| Formula | Space group | System | Method | Remark | Result |
|---|---|---|---|---|---|
| reaction SiICH₂CHCH₂(a) → SiCH₂CHCH₂(a) + I(a) on IrSi(011), Si termination, b < a < c axis convention | - | - | harmonic transition-state theory on rev-vdW-DF2 | this method missed its lab check on barriers | log10(k$_f$/s⁻¹) at 200 °C 7.4; log10(k$_f$/s⁻¹) at 300 °C 8.3; log10(k$_f$/s⁻¹) at 400 °C 9.0; 300 °C reverse rate constant per site at unit coverages, log10(k/s⁻¹) 9.0 |
| transition state of the gas-phase reaction Ru(C6H6) + C6H5OH → RuH(OC6H5)(C6H6) | - | triplet path; second reactant: a molecular model of a phenolic hydroxyl; surface modeled: an oxidised carbon mask, or a resist | ωB97X-D3(BJ) | another of the model's groups binds in the highest saddle, which may lie too low | unsigned imaginary frequency ν$_i$ 1011 cm^-1; d(Ru–C) of the additional bond between the reactants 2.30 angstrom; Hirshfeld group charge Q of the atoms originating from the first reactant 0.25 e; net spin population on the first reactant fragment 1.32 |
| amorphous In-Ga-Zn oxide (In:Ga:Zn = 1:1:2) | - | O atom (neighbours Zn at 1.90 Å (which has 3 O), Zn at 2.01 Å (4 O), Zn at 2.05 Å (4 O), In at 2.26 Å (5 O); 2.4 Å from the defect) at an O vacancy (charge +1; the missing O was bonded to 1 In, 1 Ga and 2 Zn; nearest metals Zn at 1.8 Å, Zn at 2.1 Å, In at 2.1 Å, Ga at 2.4 Å and Zn at 3.5 Å) | LAK on r2SCAN geometries | a learned potential made the glass; it may ionize in a larger cell; this form is never the stable one in HSE06 | s-projected atomic spin population (PAW sphere) 0.008 electrons; p-projected spin density integrated over the atomic PAW sphere 0.072 electrons |
| 2H-WSe$_2$ | - | substitutional Ce impurity at the W site | DD-RSH-CAM | not checked against measurements | maximum stable charge state, q$_{max}$ 0.00 e; lowest stable defect charge state -2 e |
| Al adatom on a D0_22-structured Al$_3$Ti(101) slab terminated by Al atoms | - | ideal surface with the energetically preferred termination | RPBE | not checked against measurements; uses lower magnetic states in which it wasn't relaxed | effective formation energy E$_f$,eff at T = 300 °C, referenced to the stoichiometric bulk 0.61 eV |
| T-phase (P42/nmc) HfO$_2$ (101) film with 6 layers of metal ions and vacuum on both sides | - | indexed on a 3.6 × 3.6 × 5.2 Å cell, 1×2 cell, bare, doped with 1 Si for Hf per 89 Å² cell, dopants in the middle layers | r2SCAN+rVV10 | not checked against measurements | Si solution energy E$_{sol}$ (α-cristobalite as source, monoclinic HfO$_2$ as by-product) 0.774 eV per Si; absolute difference in vacuum-level step between the doped and undoped films 0.00 eV |
| gas-phase dissociation GeCl(NMe2)2⁻ → Ge(NMe2)2⁻ + Cl | - | - | ωB97M-V//ωB97X-D3(BJ) | not checked against measurements | 0 K dissociation energy 4.66 eV |
| Al(CH3CH(CH2)CH3)Cp adsorbed on Al-terminated RuAl(100) | - | - | optB88-vdW//rev-vdW-DF2 | the same calculation in rev-vdW-DF2 missed its lab check | formation energy referenced to solid Al and gas-phase CH$_4$ and H$_2$ 7.01 eV |
| CFO_ads on ruthenium (0001) | - | - | rev-vdW-DF2 | some starts fell apart, so it may be short-lived | shortest O–Ru bond length between adsorbate and surface 2.18 angstrom; shortest C–Ru bond length between adsorbate and surface 2.01 angstrom; intramolecular O–C bond length of the adsorbed species 1.25 angstrom; intramolecular C–F bond length of the adsorbed species 1.35 angstrom |
| adsorbate-free CoSi$_2$(111) cut to expose an intact Si-Co-Si sandwich layer | - | C atom (bonded to 2 H, C and S) of intact adsorbed EtSH, adsorption density 0.91 nm⁻² | RPBE ΔSCF on r2SCAN+rVV10 geometries | its lab check passed, but had no case like this | C 1s core-electron binding energy (CEBE) from E$_F$ on a scale anchored to one measured line 284.85 eV |
| the gas-phase silylation Si(CH3)4 + Si2H6 → CH3Si(CH3)2SiH3 + SiH3CH3 | - | - | ωB97M-V//ωB97X-D3(BJ) | not checked against measurements | Δ$_r$H(298 K) 9.2 kJ mol⁻¹; Gibbs free energy of the products relative to the reactants at 100 °C and 1 bar 2.7 kJ mol⁻¹; Gibbs free energy of the products relative to the reactants at 200 °C and 1 bar 1.3 kJ mol⁻¹; Gibbs free energy of the products relative to the reactants at 300 °C and 1 bar 0.1 kJ mol⁻¹; Gibbs free energy of the products relative to the reactants at 400 °C and 1 bar -1.0 kJ mol⁻¹ |
| pristine TiN(100) | - | reaction [C5H7O2]* + Ru(EtCp)(dmpd) → dmpd* + [C5H7O2]Ru(EtCp)* (Ru(EtCp)(dmpd) = (2,4-dimethylpentadienyl)(ethylcyclopentadienyl)ruthenium) at a full inhibitor layer of acetylacetone (enol) (bound by Hacac → C5H7O2* + ½ H2; 3.4 per nm²), less one molecule per cell,, supercell area 1.78 nm², p$_{gas}$ = 10 Pa | transition-state theory on optB88-vdW//r2SCAN+rVV10 | not checked against measurements; a structure isn't fully relaxed; from a constrained structure, not a true saddle; its electronic state is in doubt; the final products' energy is unknown; with estimated vibrations | log10(net TOF / s⁻¹) at 150 °C, without competing reactions -55.6; log10(net TOF / s⁻¹) at 250 °C, without competing reactions -45.2; log10(net TOF / s⁻¹) at 350 °C, without competing reactions -38.2 |
| F_O in amorphous Ga-Zn oxide (Ga:Zn = 1:2) | - | O site originally coordinated by four Zn atoms at 1.95, 1.97, 2.00 and 2.02 Å | HISS | a learned potential made the glass; not checked against measurements; one site in one model | reaction energy ΔE for V_O (charge 0) + ½F$_2$ → filled site (charge +1) with E$_F$ at the conduction band minimum (negative if favourable) -4.59 eV; reaction energy ΔE for V_O (charge +2) + ½F$_2$ → filled site (charge +1) with E$_F$ at the conduction band minimum (negative if favourable) -5.82 eV |
| organosilicate glass (SiCOH) with one methyl group to each Si (modelled as Si22C22O33H66) | - | reaction Si-CH3 + H2O → Si-OH + CH4 of one molecule with one Si-CH3 bond, at one 1.83 Å bond picked for a low product, with the attacked Si bonded to 3 O and 1 C, and the leaving C to 3 H and 1 Si at angles of 108°, 111° and 113° to the bond | rev-vdW-DF2 on r2SCAN+rVV10 geometries | barely checked against measurements; the glass is a bond-switching model; probably about 0.2 eV too low, to judge by coupled cluster on molecules | energy of the activated complex relative to the free gas and the bare glass 1.91 eV; reaction barrier measured from the molecule's most stable state beside the bond 1.89 eV |
| Al–O bond cleavage in the Al silicate cluster model [Al(OH)$_3$-OSi(OH)$_3$]⁻ by HF$_2$⁻ in aqueous solution | - | 3 extra explicit H2O, [etchant] = 1 M, incoming ligand coordinates to the metal first | ωB97M-V/C-PCM//B3LYP-D4 | this method missed its lab check; continuum solvation is poor at so high a charge; includes the metal's uptake of water; the metal may hold too few waters; forms with a further bridge, which can be much lower, were left out | G$_{rel}$ of the product complex (25 °C, reference: infinitely separated reactants) -5.0 kJ mol⁻¹ |
| amorphous Al2O3 with 7.2 OH per nm² | - | O atom (bonded to C, and to Al of the surface) of intact adsorbed CoCp(CO)2, coverage 0.90 per nm² | r2SCAN+rVV10 | one small patch, and a learned potential made the glass; the surface is metastable, as it has a lower form | O–C bond length 1.16 angstrom; adsorbate–substrate bond distance d(O–Al) 2.22 angstrom; height z (z = 0 at the top heavy atom of the adsorbate-free surface) 0.0 angstrom |
| ScAl$_3$ | Pm$\bar{3}$m | Zr substituting for Sc at the (111) superlattice intrinsic stacking fault (SISF), rigid-body shift (1/3)[$\bar{1}$$\bar{1}$2] | PBEsol on r2SCAN geometries | not checked against measurements | segregation energy at the site closest to the fault plane (negative = bound) 0.086 eV; E$_{seg}$ at the most stable site near the fault, negative for binding 0.016 eV |
| ZnF$_2$(110) facet | - | reaction Zn(Me2amd)* + F* → Zn vacancy + ZnF(Me2amd)(g) (Me2amd = N,N'-dimethylacetamidinate) at a top Zn atom (originally bonded to 5 F), 1.65 nm² supercell | rev-vdW-DF2//r2SCAN+rVV10 | not checked against measurements | E$_{des}$(etch product) 3.25 eV |
| amorphous InGaZnO4 | - | O atom (bonded to 2 In and 2 Zn; 3.24 Å from the defect) at an O vacancy (charge +2; the missing O was bonded to 1 In and 3 Zn; nearest metals Zn at 2.0 Å, In at 2.2 Å, Zn at 2.4 Å, Zn at 2.7 Å and Zn at 3.3 Å) | r2SCAN | not checked against measurements; a learned potential made the glass; includes a lasting rearrangement of the glass; without the cell's charged background, about 0.2 eV higher per unit of positive charge; with the core hole its sign may differ | O 1s binding energy shift in the initial-state approximation, relative to the O mean in the pristine film 0.42 eV; initial-state oxygen 1s core-electron binding energy minus that of the same atom without the defect 0.28 eV |
| O vacancy in amorphous In–Zn–O with a cation ratio In:Zn of 1:5 | - | realization no. 4 of the 150-atom cell | DD-PBE0 | a learned potential made the glass; not checked against measurements; corrected for the glass's own relaxation | +2/0 transition level depth below the conduction band edge, from the global-minimum site of each charge state -0.20 eV |
| complex of a Ga vacancy and 3 added H near the a-Al$_2$O$_3$/a-InGaZnO$_4$ interface | - | 0.4 Å into the a-InGaZnO$_4$ from interface 1 | TASK | one site in one model; includes a wider rearrangement of the stack; the same calculation in HSE06 missed its lab check | thermodynamic charge-state transition energy (+4/0) measured from the valence band top of amorphous InGaZnO$_4$ 0.39 eV |
| cubic Y$_2$O$_3$ | Ia$\bar{3}$ | substitutional F impurity at the O site, charge 0, spin 1/2, about C1 symmetry, nucleus: F with 4 Y at 2.33 to 2.60 Å, part of the defect, 2.6 Å from the atom with the most spin | r2SCAN on HSE06 geometries | this charge is never the stable one; in a test radical the isotropic part was over 25% off the all-electron value | isotropic ¹⁹F hyperfine coupling constant 86.4 MHz; b(¹⁹F) in A∥ = a + 2b 5.77 MHz |
| gas-phase reaction TaCpCl4 → TaCl4 + Cp | - | - | ωB97M-V//PBE0-D3(BJ) | not checked against measurements | bond dissociation enthalpy at 298 K 274.1 kJ mol⁻¹; Gibbs free energy of reaction at 298 K and 1 bar 205 kJ mol⁻¹; Gibbs free energy of reaction at 500 K and 1 bar 159 kJ mol⁻¹; Gibbs free energy of reaction at 700 K and 1 bar 114 kJ mol⁻¹ |
| gaseous AuCl(NH3) | - | name: amminechlorogold | ωB97X-D3(BJ) | - | Au–Cl interatomic distance 2.240 angstrom; Au–N interatomic distance 2.097 angstrom; Cl–Au–N angle 180 ° |